With r2SCAN, we obtain for InAlS₂ in C2/c, no. 15 a lowest q = 0 optical phonon frequency ν_opt (minus sign if imaginary) of 33.51 1/cm. With r2SCAN, we obtain for SrNiZnGa in R3m, no. 160 a lowest q = 0 optical phonon frequency ν_opt (minus sign if imaginary) of 72.51 1/cm.